Computed values

| Formula | Symmetry | System | Theory | Cell volume per atom [Å³ per atom] |
|---|---|---|---|---|
| Ti3HfSi4 | #11 | P21/m order with 40% unlike pairs | DFT-LDA | 14.8 |